Task: estimate the rev-vdW-DF2//r²SCAN+rVV10 result for the removal of one surface atom as CuI2(g) on initially bare Cu(100), after adsorbing 7.9 I per nm² (1.01 nm² cell) (remark: not checked against measurements; a rebuilt layer, which a real surface needn't reach; an upper bound).
Answer: E_removal (easiest site found, any ligands from the surface) 2.39 eV

Task: estimate the r²SCAN+rVV10 result for the removal of one surface atom as AlBr(g) on Br-covered Al(111) at a coverage of 1.2 Br atoms/nm², starting from the clean surface (lateral cell area of 0.83 nm²) (remark: not checked against measurements; an upper bound).
Answer: E_removal (easiest site found, any ligands from the surface) 2.78 eV

Q: What does r²SCAN+rVV10 give for the removal of one surface atom as TiO(g) on TiN(100), starting from the clean surface, with 1.4 N per nm² each exchanged for 2 O (lateral cell area of 0.71 nm²) (remark: not checked against measurements; a rebuilt layer, which a real surface needn't reach; an upper bound)?
A: The E_removal (easiest site found, any ligands from the surface) is 6.84 eV.

Q: What does RPBE//r²SCAN+rVV10 give for the removal of one surface atom as SiF(g) on Si(110), with one H on each top Si atom, after replacing 9.6 H per nm² by F (1.25 nm² cell) (remark: not checked against measurements; an upper bound)?
A: The E_removal (easiest site found, any ligands from the surface) is 4.32 eV.

Task: estimate the rev-vdW-DF2//r²SCAN+rVV10 result for the removal of one surface atom as SiH2(g) on Si0.5Ge0.5(100)-(2×1), with one H on each dimer atom, after adsorbing 1.6 HCl per nm² (1.23 nm² cell) (remark: not checked against measurements; a rebuilt layer, which a real surface needn't reach; an upper bound; one random arrangement of the alloy).
Answer: E_removal (easiest site found, any ligands from the surface) 3.97 eV

Q: What does RPBE//r²SCAN+rVV10 give for the removal of one surface atom as AlF3(g) on initially clean NiAl(110) after adsorption of 26.0 F atoms per nm² (lateral cell area of 0.92 nm²) (remark: not checked against measurements; a rebuilt layer, which a real surface needn't reach; an upper bound)?
A: The E_removal (easiest site found, any ligands from the surface) is 0.81 eV.

Q: What does RPBE//r²SCAN+rVV10 give for the removal of one surface atom as H2O(g) on reorganized amorphous InGaZnO4 surface with OH termination after HCl adsorption to a coverage of 6.9 nm⁻² (lateral cell area of 1.16 nm²) (remark: not checked against measurements; a rebuilt layer, which a real surface needn't reach; an upper bound; one patch of a glass that a learned potential made)?
A: The E_removal (easiest site found, any ligands from the surface) is 0.55 eV.

Task: estimate the rev-vdW-DF2//r²SCAN+rVV10 result for the removal of one surface atom as ZnBr2(g) on hydroxylated (0001) surface of wurtzite ZnO with 5.6 nm⁻² bridging OH, after Br-for-OH exchange of 1.8 nm⁻² (lateral cell area of 1.08 nm²) (remark: not checked against measurements; a rebuilt layer, which a real surface needn't reach; an upper bound; the polar slab has an unscreened field).
Answer: E_removal (easiest site found, any ligands from the surface) 4.37 eV

Task: estimate the HSE06//r²SCAN+rVV10 result for the removal of one surface atom as HfCl4(g) on otherwise bare amorphous HfO2 slab carrying 5.0 adsorbed HCl per nm² (lateral cell area of 1.20 nm²) (remark: not checked against measurements; a rebuilt layer, which a real surface needn't reach; an upper bound; one patch of a glass that a learned potential made).
Answer: E_removal (easiest site found, any ligands from the surface) 3.24 eV

Task: estimate the RPBE//r²SCAN+rVV10 result for the removal of one surface atom as AlCl3(g) on AlN(10-10), with one OH on each top Al and one H on each top N, after adsorbing 8.6 HCl per nm² (lateral cell area of 0.93 nm²) (remark: not checked against measurements; a rebuilt layer, which a real surface needn't reach; an upper bound; the starting surface has a lower form).
Answer: E_removal (easiest site found, any ligands from the surface) 1.03 eV

Task: estimate the rev-vdW-DF2//r²SCAN+rVV10 result for the removal of one surface atom as AlF3(g) on surface of amorphous Al2O3, initially clean, on which O atoms at an areal density of 9.9 nm⁻² have each been replaced with 2 F (lateral cell area of 1.11 nm²) (remark: not checked against measurements; a rebuilt layer, which a real surface needn't reach; an upper bound; one patch of a glass that a learned potential made; the slab may be too thin).
Answer: E_removal (easiest site found, any ligands from the surface) 2.85 eV

Q: What does r²SCAN+rVV10 give for the removal of one surface atom as Rh(g) on H-covered Rh(111) at a coverage of 8.0 H atoms/nm², starting from the clean surface (lateral cell area of 0.75 nm²) (remark: not checked against measurements; an upper bound; its electronic state is in doubt; r2SCAN+rVV10's magnetism here may be an artefact)?
A: The E_removal (easiest site found, any ligands from the surface) is 7.06 eV.

Q: What does RPBE//r²SCAN+rVV10 give for the removal of one surface atom as Pd(g) on Cl-covered Pd(110) at a coverage of 7.0 Cl atoms/nm², starting from the clean surface (lateral cell area of 0.86 nm²) (remark: not checked against measurements; an upper bound; its electronic state is in doubt; r2SCAN+rVV10's magnetism here may be an artefact)?
A: The E_removal (easiest site found, any ligands from the surface) is 3.10 eV.

Q: What does rev-vdW-DF2//r²SCAN+rVV10 give for the removal of one surface atom as H2O(g) on reorganized amorphous SiO2 surface with OH termination after HF adsorption to a coverage of 1.4 nm⁻² (lateral cell area of 1.45 nm²) (remark: not checked against measurements; a rebuilt layer, which a real surface needn't reach; an upper bound; one patch of a glass that a learned potential made)?
A: The E_removal (easiest site found, any ligands from the surface) is 0.80 eV.

Q: What does rev-vdW-DF2//r²SCAN+rVV10 give for the removal of one surface atom as PCl3(g) on initially clean InP(110) after adsorption of 12.2 Cl atoms per nm² (lateral cell area of 1.47 nm²) (remark: not checked against measurements; a rebuilt layer, which a real surface needn't reach; an upper bound)?
A: The E_removal (easiest site found, any ligands from the surface) is 1.59 eV.

Task: estimate the HSE06//r²SCAN+rVV10 result for the removal of one surface atom as SiF3(g) on 4H-SiC(0001), with one H on each top Si atom, after adsorbing 4.1 HF per nm² (0.98 nm² cell) (remark: not checked against measurements; a rebuilt layer, which a real surface needn't reach; an upper bound; on the hexagonally stacked one of this polytype's two terraces).
Answer: E_removal (easiest site found, any ligands from the surface) 3.99 eV